Computed values

| crystal | symmetry | system | method | remark | result | experimental value |
|---|---|---|---|---|---|---|
| SnO2 | Cc | - | r²SCAN | without LO-TO splitting | highest-frequency Γ mode without LO–TO splitting 885 cm⁻¹ | SnO2 (rutile, P42/mnm): highest zone-centre phonon 776 cm⁻¹ (single crystal, B2g, Raman) |
| CdS | R3m | +2.25% equibiaxial strain in (0001) | DD-RSH-CAM | - | calculated direct gap Eg,dir 2.535 eV | unstrained CdS (P63mc): band gap 2.4 eV (295 K) |
| CaGe2Zn2 | I4/mmm | in the CaCu2Zn2 lattice | r²SCAN+SOC | - | density of states N(E) averaged over approximately EF ± 0.2 eV 0.239 states/eV per atom | - |
| B3As2Sb | I-4m2 | at 5 GPa | PET-OMat-S (machine-learned potential) | - | lattice thermal conductivity (κxx + κyy + κzz)/3 at room temperature 282.5 W/(m K); 300 K lattice thermal conductivity (LTC) transverse to the c axis 342.6 W/(m K); average lattice thermal conductivity of the isotopically pure crystal at room temperature 331.8 W/(m K) | - |